SiGe (space group F-43m) doped with 7.3×10²⁰ cm⁻³ Be occupying 3.12% of the Ge sublattice, ordered alloy, periodic array of neutral dopants, at the undoped r2SCAN lattice, no spin-orbit coupling by HSE06 on r²SCAN geometries (remark: not checked against measurements) → conduction band energy at the L point with respect to the CBM in the pristine host 0.427 eV, L-valley energy relative to the conduction band edge (doped minus undoped) 0.016 eV
heavily cadmium-doped GaSb (F-43m, 1.1×10²¹ dopant atoms/cm³ on 6.25% of the gallium sites), periodic array of neutral dopants, at the undoped r2SCAN+rVV10 lattice, no spin-orbit coupling by DFT (r2SCAN) (remark: not checked against measurements) → conduction band energy at the L point with respect to the CBM in the pristine host 0.195 eV, L-valley energy relative to the conduction band edge (doped minus undoped) -0.016 eV, Ec(0.81 ΓX) − E_CBM in the undoped host 0.559 eV, doping-induced shift of the conduction band valley at 0.81 of the way from Γ to X relative to the band edge -0.018 eV